First-principles data

Formula  Functional  d(B_ads–Mo_surf), shortest [Å]
atomic B adsorbed on Mo(111)  rev-vdW-DF2  2.10